{"formula": "6-cation-layer free-standing (10-10) slab of hexagonal wurtzite GaN (P63mc)", "case": "2×1 cell, bare, doped with 1 Y for Ga per 33 Å² cell, dopants in the second cation layer", "xc": "r2SCAN+rVV10", "remark": "not checked against measurements", "solution energy (taking up rock-salt YN and giving off wurtzite GaN) [eV per Y]": 1.250, "ΔE_vac(doped) − ΔE_vac(undoped) with ΔE_vac taken as dopant-side face minus far face [eV]": -0.56}
{"formula": "slab model of the monoclinic ZrO2 (-111) surface (P21/c, free-standing, 6 cation layers)", "case": "bare, doped with 1 Y for Zr and 1 interstitial H per 44 Å² cell, dopants in the second cation layer", "xc": "PBEsol on r2SCAN+rVV10 geometries", "remark": "not checked against measurements", "doping energy with bixbyite Y2O3 and H2O as reservoirs and monoclinic ZrO2 as product phase [eV per Y]": 0.033, "ΔE_vac(doped) − ΔE_vac(undoped) with ΔE_vac taken as dopant-side face minus far face [eV]": 0.08}
{"formula": "a free-standing (110) film of 6 cation layers cut from rutile (P42/mnm) TiO2", "case": "2×1 cell, bare, doped with 1 Y for Ti and 1 interstitial H per 38 Å² cell, dopants in the middle layers", "xc": "r2SCAN on r2SCAN+rVV10 geometries", "remark": "not checked against measurements", "solution energy (taking up bixbyite Y2O3 and H2O and giving off rutile TiO2) [eV per Y]": 0.824, "magnitude of the doping-induced change in the vacuum-level step [eV]": 0.45}
{"formula": "freestanding HfO2 membrane with (111) faces and 6 cation layers, derived from the polar oIII polymorph (Pca2_1)", "case": "polar axis c, 1×2 cell, with 2 × (OH⁻ added on the positive face and H⁺ added on the negative face), doped with 2 Y for Hf and 1 O vacancy per 90 Å² cell, dopants in the outermost cation layer at the polarization's negative face", "xc": "one-shot HSE06 on r2SCAN+rVV10 orbitals and geometries", "remark": "not checked against measurements", "ΔE_sol (host + bixbyite Y2O3 → doped host + monoclinic HfO2) [eV per Y]": -0.684}